alpha-quartz silica (space group P3₂21), nitrogen–gallium defect pair (N_O–Ga_Si), charge 0, spin 1, about C1 symmetry, nucleus: O with 1 Si at 1.59 Å and 1 Ga at 1.77 Å, 2.8 Å from the atom with the most spin by PBEsol on HSE06 geometries => isotropic ¹⁷O hyperfine constant A_iso -5.86 MHz, electron–nuclear dipolar coupling constant T for ¹⁷O (A∥ = A_iso + 2T) -6.55 MHz, CQ(¹⁷O) -4.52 MHz, N↑ − N↓ in the atom's Voronoi cell 0.081 electrons
monoclinic zirconia (space group P2₁/c), oxygen self-interstitial, charge -1, spin 1/2, about C1 symmetry, nucleus: O with 1 O at 2.04 Å and 3 Zr at 2.10 to 2.21 Å, 2.04 Å from the atom with the most spin by HSE06 (remark: this charge is never the stable one) => isotropic ¹⁷O hyperfine constant A_iso -53.5 MHz, electron–nuclear dipolar coupling constant T for ¹⁷O (A∥ = A_iso + 2T) -64.7 MHz, CQ(¹⁷O) -4.13 MHz, ηQ 0.36, N↑ − N↓ in the atom's Voronoi cell 0.384 electrons, s-projected spin magnetization within the atom's PAW sphere 0.009 electrons